r2SCAN+rVV10 run on amorphous La2Si2O7, reaction La-O + H2 → La-H + H-O of one molecule with one La-O bond, at one 2.36 Å bond picked for a low transition state and for a low product, with the attacked La bonded to 7 O, and the leaving O to 3 La at angles of 109° and 110° to the bond, with the molecule beside it, before it reacts (remark: a learned potential made the glass) finished: Bader charge of the attacked La = 2.18 e, Bader charge of the leaving O = -1.32 e, Bader charge of the molecule's attacking H = -0.06 e, Bader charge of the transferred H = 0.04 e